DFT results

crystal; space group; functional; S-wave velocity of the polycrystalline material [km/s]; elastic Debye temperature θ_D [K]
LaYMg2Cd4; P4/mmm; PBEsol; 2.069; 240.1
Fe12GaSn; P2/m; PET-OMat-S (machine-learned potential); 2.827; 406.9
Pt10ZnHgAl4; Immm; PET-OMAD-S (machine-learned potential); 2.170; 295.7
NiPt3Ge2; Pmc21; PBEsol; 1.625; 224.0
Cs2NiCl5; I4mm; PBEsol; 1.341; 140.7
Ru2TaVO8; Imm2; PBEsol; 3.772; 576.3
Na2In2AsP; P-1; SevenNet-l3i5 (machine-learned potential); 1.656; 183.5
BaSr5ZrO8; Immm; SevenNet-l3i5 (machine-learned potential); 3.225; 403.4
Sn6TeSe3S4; P1; PET-OMat-S (machine-learned potential); 1.209; 132.0
Zn4In2AsPN8; Pm; PET-MAD-S 1.6 (machine-learned potential); 3.627; 527.2
Lu3Sc3Se4S4; P-1; MACE-MPA-0 (machine-learned potential); 2.526; 292.9
Sr4MgZnSb2As2; Cm; MACE-MPA-0+D3(BJ) (machine-learned potential); 2.139; 229.8
Co4Al2Si3Ge; Cm; PET-OMat-S (machine-learned potential); 3.760; 534.0
Hf2Nb7C6; P1; PET-OMAD-S (machine-learned potential); 3.218; 454.0
Cd2HgO3; Cc; SevenNet-0+D3(BJ) (machine-learned potential); 1.884; 260.3
Fe2CuAl3; P4/mmm; PBEsol; 3.978; 577.4
Ta3VO10; P1; CHGNet 0.3.0 (machine-learned potential); 2.391; 346.5
CuPdCo8Ni; Cm; PET-OMat-S (machine-learned potential); 2.966; 438.5
V6ZnHgN; I4/mmm; SevenNet-0 (machine-learned potential); 2.270; 321.4
Al2Si2S5O; Cm; r2SCAN; 4.382; 556.8
FeCoPt2O6; Cmmm; SevenNet-l3i5 (machine-learned potential); 2.444; 369.7
Li2SiGe3As6; P1; r2SCAN; 2.519; 295.1
Cd2Ge2PBi2As; C2; PET-OMat-S (machine-learned potential); 1.632; 175.2
B3AlNAsP2; Pm; PBEsol; 5.662; 809.7